compound  space group  system  method  theoretical E_gap [eV]
KLaHf2O6  Amm2  -  TPSS  3.77
Mg2Zn2S3Se  P1  P1 order with 67% unlike pairs  PBEsol  2.25